Calculated properties

crystal  system  method  remark  dissociation energy D_0 [eV]
gas-phase dissociation GeCl4(py)⁻ (in loosely held pieces) → GeCl4⁻ + pyridine  py: pyridine  ωB97M-V//ωB97X-D3(BJ)  not checked against measurements  0.33